Calculated properties

missing O atom near the interface of amorphous Al₂O₃ with amorphous SiO₂, z = 0.5 Å into amorphous SiO₂, with z = 0 at interface 1 | HSE06 hybrid DFT (remark: one site in one model; a metastable level; a lower state of another sort isn't counted; this method missed its lab check) | E_t − E_v (+2/+1), a-Al₂O₃ 2.68 eV